We ran SevenNet-l3i5 (machine-learned potential) on a neutral Li interstitial defect in orthorhombic KNbO3 (30-atom simulation cell, with respect to the elemental phases) and found that its formation energy is -0.57 eV.
We ran DFT (PBEsol) on a neutral Pt vacancy (11-fold site) in Ti3Pt2Pd3Si8 (Pm) (32-atom cell) and found that its mean outward shift of the defect site's first shell of neighbours is -0.068 Å and its largest shift of a host atom is 0.318 Å.
We ran r2SCAN+rVV10 on a two-dimensional (2D) nanosheet of monoclinic ordered Hf0.5Zr0.5Se2 (C2/m) (thickness of 2 layers) and found that its electron affinity is 5.14 eV.
When orthorhombic K2NaLiAu4S4 (Imm2) is calculated with DFT (PBE) (remark: doubtful: the cell and its end members may not have kept one structure), the energy of mixing from KNaAu2S2 and KLiAu2S2 in the Amm2 structure is -2.414 meV/atom.
We ran MACE-MPA-0 (machine-learned potential) on a neutral As monovacancy in orthorhombic AlAs (Imm2) (-1.6% biaxial (110) strain, 32-atom supercell, Al-rich conditions) and found that its formation energy is 2.11 eV.
We ran DFT (LDA) on the (11-20) surface of CuPt-ordered InGaSb2 (R3m) (4.5 Å film) and found that its electron affinity is 3.98 eV.
We ran DFT (PBE) on Sr2InSbN4 (C2/m) and found that its formation energy is -0.12 eV/atom.
When a (10-10)-oriented hexagonal Li3N surface (P6/mmm) (thickness t = 12.5 Å) is calculated with PBE+D3, the electron affinity is 1.86 eV.
We ran LAK on Hf substituting for Ta (site 2 of 2) in Ta4NbC5 (R-3m) (8.33% Hf) and found that its density of states within about 0.4 eV of the Fermi level is 0.285 states/eV per atom.
When a (001)-oriented monoclinic Ni3In2Sb2 surface (C2/m) (thickness t = 15.4 Å) is calculated with DFT (r2SCAN) (remark: doubtful: it includes the strain energy of another functional's geometry), the surface energy is 0.97 J/m2.
We ran HSE06@PBE on monoclinic HfSn2SiO8 (C2/m) and found that its calculated widest gap near the Fermi level is 3.898 eV and its calculated gap between filled and empty levels is 3.898 eV.
When a neutral Ga-on-P antisite (site 2 of 3) in Ga2AsP (P3m1) (36-atom cell) is calculated with revPBE (remark: doubtful), the net spin moment of the cell is 0.266 μB and the largest spin moment on one atom is 0.031 μB.
When a (0001)-oriented beta-Sn3N4 surface (P63/m) (thickness t = 6.9 Å) is calculated with DFT (PBE), the electron affinity is 4.85 eV.
When a two-dimensional (2D) nanosheet of rhombohedral Sc2Se2Te (R-3m) (thickness of 2 layers) is calculated with rVV10, the ionization energy is 5.76 eV.
We ran DFT (r2SCAN) on a neutral As monovacancy (next to 3 Ga and 1 In) in monoclinic In3Ga2P3As2 (Cm) (simulation box of 30 atoms) and found that its calculated gap between filled and empty levels is 0.000 eV.
When a (001)-oriented tetragonal WNbSi4 surface (I41/amd) (thickness t = 8.0 Å) is calculated with PET-MAD-S 1.6 (machine-learned potential), the surface energy is 2.06 J/m2.
When a (001)-oriented C54-TiSi2 surface (thickness t = 12.7 Å) is calculated with DFT (PBEsol), the work function is 3.72 eV. In the lab, TiSi2 (Fddd) shows a work function of 3.95 eV.
When a (110)-oriented cubic InN surface (thickness t = 7.1 Å) is calculated with PBE+D3(BJ) (remark: doubtful: it includes the strain energy of another functional's geometry), the surface energy is 1.60 J/m2.
When a (010)-oriented orthorhombic CoFe surface (Cmmm) (thickness t = 15.9 Å) is calculated with DFT (PBEsol), the density of states within about 0.2 eV of the Fermi level is 0.895 states/eV per atom, the spin polarisation near the Fermi level is -64.57 % and the largest spin moment on one atom is 2.819 μB.
We ran RPBE on a (100)-oriented rutile TiO2 surface (P42/mnm) (thickness t = 11.5 Å) (remark: doubtful: it includes the strain energy of another functional's geometry) and found that its surface energy is 0.37 J/m2. In the lab, TiO2 (rutile, P42/mnm) shows a mean surface energy of 2.2 J/m² (calorimetry).
When tetragonal AuAg9In2 (P4/mmm) is calculated with DFT (r2SCAN), the lattice constant a is 4.183 Å and the lattice constant c is 12.37 Å.
When Cl substituting for Te (site 2 of 3) in Sb2TeSe (P3m1) (1 in 9) is calculated with DFT (LDA) (remark: doubtful: it includes the strain energy of another functional's geometry), the substitution energy is -0.50 eV.
When orthorhombic Cs3Rb2Ca2As3 (Imm2) is calculated with PET-MAD-S 1.6+D3(BJ) (machine-learned potential), the volume is 37.2 Å³/atom.
When Ga2SeS (P63mc) is calculated with HSE06@PBE, the calculated band gap is 2.05 eV.
We ran SCAN on cubic LaB6 (Pm-3m) and found that its density of states within about 0.2 eV of the Fermi level is 0.123 states/eV per atom.
When a two-dimensional (2D) nanosheet of tetragonal AgCdSb3 (I4mm) (thickness 1 layer) is calculated with MACE-MPA-0 (machine-learned potential) (remark: doubtful: it includes the strain energy of another functional's geometry), the formation energy is 0.16 eV/atom.
When α-B is calculated with HSE06@PBE, the calculated widest gap near the Fermi level is 2.062 eV and the calculated gap between filled and empty levels is 2.062 eV. In experiments on B (phase not stated), the band gap is 1.5 eV (0 K).
We ran DFT (PBE) on a (001) film of K (about 8 Å thick, with Cs for the outermost K) and found that its work function is 2.02 eV.
When a (11-20)-oriented rhombohedral RhCo surface (R-3m) (thickness t = 5.2 Å) is calculated with DFT (PBEsol), the density of states within about 0.2 eV of the Fermi level is 1.305 states/eV per atom, the spin polarisation near the Fermi level is -34.47 % and the largest spin moment on one atom is 2.075 μB.
We ran DFT (PBE) on trigonal AuCuSnBi (P3m1) and found that its density of states within about 0.2 eV of the Fermi level is 0.434 states/eV per atom, its shear modulus (Hill average) is 19.16 GPa, its Young's modulus (Hill average) is 52.83 GPa, its elastic constant C11 is 93.04 GPa, its elastic constant C12 is 66.34 GPa and its elastic constant C13 is 54.15 GPa.
We ran DFT (PBEsol) on B27-TiB and found that its density of states within about 0.4 eV of the Fermi level is 0.533 states/eV per atom.
We ran DFT (LDA) on the (10-10) surface of 2H-CuGaO2 (P63/mmc) (5.1 Å film) and found that its ionization energy is 5.33 eV.